crystal	case	theory	remark	standard deviation over samples of the lowest formation energy plus long-range migration barrier (charge +1) [eV]
hydrogen interstitial defect in a-Ga-Zn-O, Ga/Zn = 5/1	E_F = E_CBM, μ = ½E(H2)	HISS	a learned potential made the glass; the activation energy is too high, to judge by measurements	0.14